Simulation summary

With r2SCAN shifted to the HSE06 gap, we obtain for BaAu2GeS4 (C2221) a calculated absorption onset energy minus bandgap of 0.34 eV, a threshold energy for direct absorption of 10 per micrometer of 3.03 eV, a coefficient of direct absorption for 589 nm light of 1.1 per μm and an ideal solar cell efficiency η (thickness L = 0.5 μm, direct absorption) of 16.2 %. Calculations on La5IrS4 (I4/m) with r2SCAN+rVV10 yield a La 5d partial density of states at the Fermi level per eV per La atom of 1.29, a La 4f partial density of states at the Fermi level per eV per La atom of 0.14, an Ir 5d partial density of states at the Fermi level per eV per Ir atom of 0.37 and a S 3p partial density of states at the Fermi level per eV per S atom of 0.077.